Computed values

- RuF5* on Al/Ru-terminated RuAl(110): detailed balance with unit sticking on rev-vdW-DF2 (remark: this method missed its lab check on binding energies) log10 k$_{des}$(200 °C) in s⁻¹ -39.0, log10 k$_{des}$(300 °C) in s⁻¹ -29.1, log10 k$_{des}$(400 °C) in s⁻¹ -22.2